Calculated properties

| Crystal | Symmetry | System | Theory | Result |
|---|---|---|---|---|
| Na2AcYTe3S | Pm | - | GGA-PBEsol | mean electronic relative permittivity 6.754; long-wavelength refractive index (mean over directions) 2.599 |
| beta-TaNO | P21/c | +1% biaxial strain in the (001) plane | r2SCAN+D3(BJ)-ATM | mean electronic relative permittivity 7.886; long-wavelength refractive index (mean over directions) 2.808 |
| NaAlSe2 | I-42d | - | GGA-PBEsol | mean electronic relative permittivity 4.868; long-wavelength refractive index (mean over directions) 2.206; birefringence (extraordinary less ordinary index) -0.004 |
| ScBi2SbS6 | P1 | - | r2SCAN meta-GGA | mean electronic relative permittivity 8.996; long-wavelength refractive index (mean over directions) 2.999 |